Simulation summary

| formula | symmetry | case | functional | result |
|---|---|---|---|---|
| tetragonal K2SeCl4 | #139 | point defect S_Cl | the study of a defect (r2SCAN+rVV10, against HSE06's band edges) | mid-gap defect formation energy in the most favourable chemical-potential limit 0.90 eV |
| rhombohedral AlCrV2O6 | #146 | - | hybrid DFT (HSE06) | formation energy from the elements -2.74 eV per atom |
| (10-1) triclinic AgBiCu15Ga8Al7Te32 surface | #1 | - | DFT (r2SCAN) | surface formation energy 0.37 J m-2 |
| orthorhombic Cs3Pt6Ge4Si2 | #69 | - | DFT (r2SCAN) | theoretical electronic band gap 0.00 eV |
| hexagonal Hf2Sn2C | #194 | - | DFT (r2SCAN) | G 76 GPa; Young's modulus of elasticity 189 GPa |
| orthorhombic Hf3SnO8 | #65 | - | r2SCAN, of the electrons alone, at long wavelengths | optical birefringence 0.123; index of refraction (n) 2.068 |
| tetragonal BaCd2ZnTe4 | #82 | - | HSE06+D3 | formation energy from the elements -0.75 eV per atom |
| tetragonal TiV5W3Ag | #129 | - | DFT (PBEsol) | G 48 GPa; Young's modulus of elasticity 133 GPa |